Calculated properties

We ran PET-OMat-S (machine-learned potential) on a germanium-for-arsenic substitution (Ge$_{As}$) (site 1 of 4) in CdAl$_4$As$_4$Se (space group R3m) (1-in-16 replacement) and found that its substitution energy is 1.6 eV. When a neutral vacancy on the sulfur sublattice (V$_{S}$) (site 1 of 2) in Zr$_3$S$_4$Se$_2$ (space group P-3m1) (36-atom supercell) is calculated with DFT-LDA (remark: doubtful: the moment doesn't fit the electron count, so bands are partly filled on this k-mesh), the net spin moment of the cell is 1.517 μB and the largest spin moment on one atom is 0.420 μB. We ran r2SCAN+rVV10 on the (010) surface of TiV4Cr (space group C2/m) (10.4 Å film) and found that its density of states within about 0.2 eV of the Fermi level is 1.320 states/eV per atom. When GdFe2B2 (space group I4/mmm) is calculated with GGA-PBEsol, the lattice constant a is 3.579 Å and the lattice constant c is 9.411 Å. When GdFe2B2 (I4/mmm) is measured, a = 3.558, c = 9.507 Å (CeAl2Ga2 type). We ran r2SCAN meta-GGA on a manganese-for-germanium substitution (Mn$_{Ge}$) in Cd$_2$GeAs$_4$ (space group Pnma) (1-in-4 replacement) (remark: doubtful) and found that its substitution energy is 0.6 eV. When a (100) slab of BaPdInSn$_2$ (about 10 Å thick, orientation given in the ordered crystal's axes, with aluminum in place of the outermost indium) is calculated with DFT-LDA, the work function is 3.5 eV. When the (11-20) surface of Cs2NaMnH6 (space group P-3m1) (9.3 Å film) is calculated with HSE06 hybrid DFT, the calculated band gap is 1.5 eV. We ran mBEEF on a neutral N vacancy (site 5 of 8) in InAl7N8 (space group Pm) (32-atom cell, from the pure elements) (remark: doubtful: it includes the strain energy of another functional's geometry) and found that its formation energy is 6.1 eV. We ran GFN1-xTB (tight binding) on a boron-for-carbon substitution (B$_{C}$) (site 1 of 2) in GeSiC (space group Cm) (1-in-12 replacement) and found that its density of states within about 0.4 eV of the Fermi level is 0.104 states/eV per atom. We ran HSE06 hybrid DFT on Sc$_3$Ta$_2$NbC$_6$(010) surface (space group C2/m) (14.3 Å thick film) and found that its density of states within about 0.2 eV of the Fermi level is 0.166 states/eV per atom. When Y substituting for W in 2H-WTe2 (space group P63/mmc) (1 in 8) is calculated with HSE06 hybrid DFT (remark: doubtful), the net spin moment of the cell is 1 μB. When a neutral vacancy on the aluminum sublattice (V$_{Al}$) in IrCuAl$_2$ (space group Fm-3m) (32-atom supercell) is calculated with r2SCAN meta-GGA, the density of states within about 0.4 eV of the Fermi level is 0.344 states/eV per atom. When the (101) surface of Hf5MoRu4 (space group P4/mmm) (12.6 Å film) is calculated with HSE06 hybrid DFT, the density of states within about 0.2 eV of the Fermi level is 0.351 states/eV per atom. When FeCo$_2$Ni(11-20) surface (space group R3m) (7.4 Å thick film) is calculated with PET-OMat-S (machine-learned potential), the surface energy is 2.4 J/m². When a manganese-for-cadmium substitution (Mn$_{Cd}$) in hexagonal CdTe (1-in-18 replacement) is calculated with HSE06 hybrid DFT (remark: doubtful: it includes the strain energy of another functional's geometry), the substitution energy is -0.2 eV. When NaAgZnSnS$_4$ (space group I-4) is calculated with WC, the calculated band gap is 0.8 eV.